DFT results

CaInAsS (R3m, no. 160) | PBEsol | D$_{calc}$: 3.675 g cm⁻³ | average nearest-neighbor distance: 2.612 angstrom | lattice constant a: 4.346 angstrom | c-axis length: 21.70 angstrom | mean bond length between the Ca site and its 4 nearest neighbours: 2.729 angstrom